Calculated properties

## In5Sn intermetallic (space group #155)
DFT-PBEsol results
formation enthalpy: 0.0 eV per atom

## C15 Au2Bi
revTPSS results
formation enthalpy: -0.1 eV per atom